First-principles data

1. splitting of surface-bound HCl into chlorine and hydrogen adatoms on the (110) face of molybdenum precovered with 8.0 nitrogen atoms per square nanometer, in-plane cell area 1.12 nm²: rev-vdW-DF2 (remark: this method missed its lab check on clean surfaces' barriers; any barrier to entering the layer is left out) transition-state level on the energy profile, with the gas-phase reactant as zero 0.26 eV
2. reaction Al(Me-amd)(CH3)2* → Al(CH3)2* + Me-amd* on Ru(0001), Me-amd: N,N'-dimethylacetamidinate: rev-vdW-DF2 (remark: this method missed its lab check) transition-state level on the energy profile, with the gas-phase reactant as zero -2.29 eV